{"formula": "wurtzite gallium mononitride", "case": "Ga–In defect pair (Ga_i–In_Ga), charge state +1", "xc": "r²SCAN", "remark": "such values missed their lab check, which had only other elements", "initial-state Ga 2p core-level binding energy shift relative to the pristine crystal for an atom 3.9 Å from the defect center [eV]": 0.91}